Computed values

* monoclinic hafnia, substitutional nickel on the hafnium site, charge +1, spin 1/2, about C1 symmetry, nucleus: O with 3 Hf at 2.04 to 2.17 Å, 2.79 Å from the atom with the most spin: r2SCAN on HSE06 geometries (remark: a lower, rearranged state exists; the ground state is unsure; in a test radical the isotropic part was over 25% off the all-electron value) isotropic hyperfine parameter a for ¹⁷O -9.17 MHz, b(¹⁷O) in A∥ = a + 2b -8.06 MHz
* amorphous InGaZnO4, O atom (bonded to 1 In, 1 Ga and 1 Zn; 3.22 Å from the defect) at interstitial H (charge +1; as a hydroxyl; nearest metals Zn at 2.4 Å, Ga at 2.5 Å, In at 2.8 Å, In at 2.9 Å and Zn at 2.9 Å): LAK on r2SCAN geometries (remark: such values missed their lab check; a learned potential made the glass; includes a lasting rearrangement of the glass) ¹⁷O quadrupolar coupling constant C_Q 3.97 MHz
* SiHCl2_ad → SiHCl_ad + Cl_ad on the (010) facet of ScSi terminated by both Sc and Si (axis lengths c < a < b): harmonic transition-state theory on optB88-vdW//rev-vdW-DF2 (remark: the same calculation in rev-vdW-DF2 missed its lab check on barriers; the program warned about an electronic state; no saddle was found on the path; a reactant or product has no intact minimum; further bonds break past the saddle) log₁₀(k_−1/s⁻¹), reverse step, per site with θ = 1 for each reacting adsorbate, T = 300 °C 7.6
* Si52N56H16 supercell representing Si-rich amorphous SiN:H with 13 at% H, reaction Si-N + NH3 → Si-NH2 + H-N of one molecule with one Si-N bond, at one 1.78 Å bond picked as typical, with the attacked Si bonded to 3 N and 1 Si, and the leaving N to 3 Si at angles of 116° and 122° to the bond: r2SCAN on r2SCAN+rVV10 geometries (remark: barely checked against measurements; the glass is a bond-switching model; probably about 0.2 eV too low, to judge by coupled cluster on molecules; the attacked bond doesn't fully break) reaction barrier measured from the free molecule and the empty glass 2.20 eV, barrier height from the molecule's lowest-energy configuration adjacent to the bond 2.56 eV
* protolytic equilibrium [Ta(C2O4)(OH)3(H2O)] ⇌ [Ta(C2O4)(OH)4]⁻ + H⁺ in aqueous medium, ligand, in any protonation state: oxalate: ωB97M-V/SMD//B3LYP-D4 with 12 explicit outer waters (remark: this method missed its lab check; the method's mean absolute error on like measurements is 1.6 log units) −log K_a at 25 °C -0.3, standard Gibbs free energy of reaction at 25 °C -1.7 kJ mol⁻¹
* wurtzite cadmium selenide, interstitial molybdenum: hybrid DFT (HSE06) (remark: a lower state may be missing; a further charge may be stable; this method missed its lab check) highest stable charge q 3 e, lowest stable charge state 0.00 e
* Σ35 (513)[11-2] symmetric tilt grain boundary in diamond-cubic Ge: hybrid DFT (HSE06) (remark: not checked against measurements) W_sep (work of separation) 2.11 J m⁻²
* gas-phase dissociative ionization e⁻ + Ir(OMe)2 → Ir(OMe)⁺ + OCH3 + 2 e⁻: CCSD(T)//ωB97X-D3(BJ) (remark: not checked against measurements; a ground state's spin is unsure) thermodynamic threshold energy at 0 K 12.07 eV
* wet-etch step in which aqueous F⁻ breaks the Si-N bond of the SiCN cluster model Si(CH3)(OH)2-NHSiH3, 3 extra explicit H2O, [etchant] = 1 M, associative pathway: ωB97M-V/C-PCM//B3LYP-D4 (remark: this method missed its lab check; ωB97M-V's Si-N barriers are far below those from measured etch rates) activation free energy at 25 °C (largest rise from the reactants or any earlier minimum) 75.6 kJ mol⁻¹, per-bond log10 TST rate (rate in s⁻¹) for 1 M etchant at T = 25 °C -0.5
* otherwise clean 2×1-reconstructed Si(001) with one Ge atom at the closest like top site that shares no bond with the site, reaction Cl* + H* → HCl(g) (recombinative desorption) at the two atoms of one dimer (Si-Cl and Si-H), 2.36 nm² simulation cell: r2SCAN+rVV10 (remark: not checked against measurements) E_rxn to fully separated products 2.90 eV
* H-containing amorphous SiOCN (11 at.% H, simulated as Si40O40N18C10H14), one Cl2 molecule: r2SCAN+rVV10 (remark: not checked against measurements; the glass is a bond-switching model; for the intact gas, which may also react with the glass; may be too low, as a cell with no path isn't counted) gas permeation barrier, taken as the maximum insertion energy along the easiest path through the glass with respect to the free gas (median of 2 supercells) 0.41 eV, median ZPE-corrected permeation barrier over 2 cells, from the free gas to the highest point of the easiest path through the amorphous network 0.44 eV, 2-cell median of the bottleneck energy on the easiest diffusion path through the glass, relative to the most stable site 0.97 eV, E_top − E_site for diffusion, ZPE included (highest point of the easiest path through the glass above the lowest-energy site, 2-cell median) 0.98 eV
* Ir(111)/bcc Ta(110) CSL heterointerface containing B, 1 solute per 0.77 nm², 6:5 surface unit cell match, twist angle 19.5°, Ta strain 0.8% and -1.3%: DFT (PBEsol) (remark: the same calculation in r2SCAN missed its lab check; an idealized interface, with no sites tried inside the Ta; the conductor would break within itself first) change in ideal work of separation per segregant atom, Rice-Wang thermodynamic model, segregant on the Ir fracture surface (negative if embrittling) -0.54 eV